Q: What does r²SCAN with a full core hole give for an O atom (neighbours Ga at 1.84 Å (which has 4 O), Zn at 2.02 Å (4 O), In at 2.11 Å (5 O); 3.22 Å from the defect) at an O vacancy (charge +2; the missing O was bonded to 4 Zn; nearest metals Zn at 2.3 Å, Zn at 2.4 Å, Zn at 2.4 Å, Zn at 3.3 Å and Zn at 3.4 Å) in InGaZnO4 (amorphous) (convolved with a 1 eV broadening function, energies calibrated on the observed peak of ZnO) (remark: not checked against measurements; a learned potential made the glass)?
A: The peak cross-section of the O K-edge absorption (1st of 3 peaks) is 1.53 Mb, the peak cross-section of the O K-edge absorption (2nd of 3 peaks) is 0.54 Mb and the peak cross-section of the O K-edge absorption (3rd of 3 peaks) is 0.57 Mb.